Computed values

| Compound | Symmetry | Case | Theory | DOS within ~0.2 eV of EF [states/eV per atom] | Strain energy [meV/atom] | Tension-positive uniaxial stress [GPa] |
|---|---|---|---|---|---|---|
| trigonal HfTe₄Ti | P3̄m1 | uniaxial [112̄0] strain of -1.5%, laterally clamped | PBE+D3(BJ) | 0.399 | 1.683 | -1.351 |